DFT results

## Rh3Ru2 [R-3m], (0001) facet
the study of adsorption in BEEF-vdW (on RPBE's structures) results
BEEF-vdW error estimate for E_ads(N): 0.25 eV
BEEF-vdW error estimate for E_ads(O): 0.21 eV
spread of the difference between the N* and O* binding energies across the BEEF-vdW ensemble: 0.28 eV

## Cu2NiLa2 [Cmcm], (010) facet
the study of adsorption in BEEF-vdW (on RPBE's structures) results
BEEF-vdW error estimate for E_ads(N): 0.28 eV

## NiLi2Ge [F-43m], (110) facet, slab: large
the study of adsorption in BEEF-vdW (on RPBE's structures) results
BEEF-vdW error estimate for E_ads(N): 0.36 eV

## ZrTc4Ge2 [P42/mnm], (110) surface
the study of adsorption in BEEF-vdW (on RPBE's structures) results
BEEF-vdW error estimate for E_ads(N): 0.34 eV

## Th2Co2In [P4/mbm], (201) surface
the study of adsorption in BEEF-vdW (on RPBE's structures) results
BEEF-vdW error estimate for E_ads(N): 0.36 eV